Calculations on a (001) slab of PdSeS [P2$_{1}$2$_{1}$2$_{1}$] with r²SCAN+rVV10 yield a specific surface energy of 0.2 J/m².

With HSE06+D3, we obtain for CdSe [P3221] a highest zone-centre vibrational wavenumber from HSE06, excluding the LO shift of 210 1/cm, a HSE06 intensity of the strongest IR band as a share of the total IR intensity of 32 %, a maximum IR mode intensity calculated with HSE06 of 136 km/mol per formula unit and a total IR intensity per unit volume (HSE06) of 9.12 km/mol per Å³.

With r²SCAN, we obtain for NaZnAl [Imma] a volumetric mass density of 3.34 g/cm^3, an energy relative to the most stable decomposition products of 20 meV/atom, a cohesive energy of 2.07 eV atom⁻¹ and a N(E$_{F}$) of 0.27 per eV per atom.

With r²SCAN+rVV10, we obtain for InSb$_{4}$Te$_{7}$ [P$\bar{3}$m1] an intraband plasma frequency for a-axis polarisation of 1.66 eV, a b-axis plasma frequency of 1.66 eV, a plasma frequency along the c axis of 0.87 eV and a highest Drude plasma frequency along any direction of 1.66 eV.

With r²SCAN, we obtain for La$_{4}$GeSbTe$_{2}$ [P2/m] a net spin moment of 0.0 Bohr magnetons per atom.

Calculations on MgSiAsP [Cc] (temperature: 300) with Boltzmann equation in r²SCAN+rVV10 yield an average lattice thermal conductivity at 300 K (r2SCAN+rVV10) of 18.1 W/(m K), a lattice thermal conductivity along the least conductive direction at 300 K (BTE, r2SCAN) of 16.66 W/(m K), a max/min LTC anisotropy at 300 K (DFT-r2SCAN + BTE) of 1.21, a mean phonon Γ/ω at 300 K (r2SCAN BTE) of 0.70 % and a proportion of κ$_{L}$ due to wave-like phonon tunnelling at 300 K (Boltzmann equation, r2SCAN) of 0.00 %.

Calculations on Mg2ZnTe3 [Cc] with r²SCAN yield a κ$_{ph}$ ∥ c (300 K, BTE, r2SCAN) of 11.09 W/(m K).

Calculations on Sr4Os6O19 [I23] with r²SCAN yield an elastic shear modulus of 51 GPa and an elastic modulus (E) of 135 GPa.

With r²SCAN+DMFT at 600 K with no U on the anions, paramagnetic, at long wavelengths, we obtain for Rb$_{3}$Mn$_{2}$Cl$_{7}$ [I4/mmm] a long-wavelength refractive index from DMFT of 1.72.

Calculations on TlPdF$_{6}$ [P$\bar{1}$] with HSE06 with independent particles yield a HSE06 high-frequency dielectric constant in the independent-particle approximation of 3.06 and an absorption coefficient α at λ = 193 nm from the HSE06 band structure of 56.16 per μm.

With r²SCAN, we obtain for Cr$_{5}$Se$_{8}$ [C2/m] a bulk modulus B$_{0}$ of 42 GPa.

Calculations on C-type scandium oxide (gap: HSE06, wavelength: 589, thickness: 500) with r²SCAN with independent particles and HSE06's gap yield a difference in optical absorption threshold between polarizations of 0.00 eV, an absorption coefficient at 589 nm of 0.00 per μm, a photovoltaic efficiency limit for an absorber thickness of 500 nm of 0.0 %, an IPA optical dielectric constant of 3.91 and a ν$_{d}$ of 40.9. When it is measured, the electronic permittivity is 4 (square of refractive index).

With r²SCAN, we obtain for Ag$_{3}$Se$_{4}$Cl [R3m] a volumetric mass density of 5.15 g/cm^3, an energy relative to the most stable decomposition products of 55 meV/atom and a cohesive energy of 2.67 eV atom⁻¹.

Calculations on CaCu$_{4}$P$_{2}$ [P4$_{2}$/mnm] with r²SCAN yield a bulk modulus B$_{0}$ of 115 GPa.

With AMSET without the carriers' screening of phonons (r²SCAN's bands fitted to HSE06's, with spin-orbit coupling), we obtain for AgGaSnSe$_{4}$ [I$\bar{4}$] an electron mobility at 900 K (AMSET) of 67 cm²/Vs, a maximum n-type power factor at 900 K (AMSET) of 5.4 μW/(cm K²), a Seebeck coefficient calculated with AMSET at 900 K and an electron concentration of 10¹⁹ cm⁻³ of -232 μV K⁻¹, a peak n-type ZT at 900 K with an assumed lattice thermal conductivity of 0.39, a μ$_{e}$ (AMSET, 900 K, second-best axis) of 76 cm²/Vs and an intrinsic electron–polar-phonon scattering rate at 900 K of 109.2 per ps.

Calculations on tungstenite (tungsten disulfide) [P6$_{3}$/mmc] with Boltzmann equation in r²SCAN+rVV10 yield a proportion of κ$_{L}$ due to wave-like phonon tunnelling at 300 K (Boltzmann equation, r2SCAN) of 0.02 %, a max/min LTC anisotropy at 300 K (DFT-r2SCAN + BTE) of 51.70, a lattice thermal conductivity along the least conductive direction at 300 K (BTE, r2SCAN) of 3.87 W/(m K), a mean phonon Γ/ω at 300 K (r2SCAN BTE) of 0.13 %, an orientation-averaged phonon thermal conductivity at 300 K from r²SCAN Boltzmann transport calculations of 134.83 W/(m K) and a direction-averaged lattice thermal conductivity κ$_{L}$ for 20 nm grains at 300 K from dispersion-corrected r2SCAN of 9.02 W/(m K). As measured, it has a thermal conductivity of 53 W/(m K) (bilayer).